| compound | method | remark | result |
|---|---|---|---|
| amorphous La54Hf28Al18 oxide | r²SCAN with HSE06's shift | a learned potential made the glass | theoretical Tauc gap 5.49 eV; refractive index at 633 nm 2.020 |
| amorphous Zr₀.₅Hf₀.₃₈La₀.₁₂O₁.₉₄ | r²SCAN with HSE06's shift | a learned potential made the glass | theoretical Tauc gap 5.19 eV; refractive index at 633 nm 2.114 |
| amorphous Ge30As29Te29Se12 | r²SCAN with HSE06's shift | a learned potential made the glass; this method failed a lab check: Tauc gap, between like materials | theoretical Tauc gap 0.716 eV |
| amorphous Hf₀.₄₇Zr₀.₂₈Ta₀.₁₃Al₀.₁₂O₂.₀₀₅ | DFT-r2SCAN | a learned potential made the glass | static dielectric constant 18.5 |
| amorphous Al₀.₃₂Zn₀.₂₅P₀.₂₃B₀.₂O₁.₆₀₅ | r²SCAN with HSE06's shift | a learned potential made the glass | theoretical Tauc gap 5.34 eV; refractive index at 633 nm 1.598 |
| amorphous La₀.₄₉Ti₀.₂₃Zr₀.₁₆Sc₀.₁₂O₁.₆₉₅ | r²SCAN with HSE06's shift | a learned potential made the glass | theoretical Tauc gap 4.67 eV; refractive index at 633 nm 2.135 |
| amorphous Al62Ge20Si18 oxide | r²SCAN with HSE06's shift | a learned potential made the glass | theoretical Tauc gap 4.69 eV; refractive index at 633 nm 1.676 |
| amorphous In61Ga29Si10 oxide | r²SCAN with HSE06's shift | a learned potential made the glass | refractive index at 633 nm 1.976 |